Simulation summary

SevenNet-l3i5 (machine-learned potential) predicts that Al3As2Sb in I-4m2 has a V/N of 26.0 A^3/atom.